Calculated properties

compound & case & theory & H–Sc bond length at the defect [Å] & total spin magnetic moment [μB] \\
\hline
rock-salt MgO & hydrogen–scandium complex ($\mathrm{H_{i}}$–$\mathrm{Sc_{Mg}}$), charge state 0, C_3v symmetry & DFT-r2SCAN & 1.716 & 0 \\